DFT results

Calculations on In on Ga's site next to a vacancy of Ga in wurtzite GaN (space group P63mc) (charge 0, spin 3/2, about Cs symmetry, nucleus: Ga with 4 N at 1.93 to 1.94 Å, 3.91 Å from the atom with the most spin, mean of 2 alike) with HSE06 (remark: the isotropic part lacks core polarization) yield a Fermi contact term for ⁶⁹Ga of -31.7 MHz and a dipolar hyperfine coupling T(⁶⁹Ga) (A∥ = A_iso + 2T) of 1.27 MHz.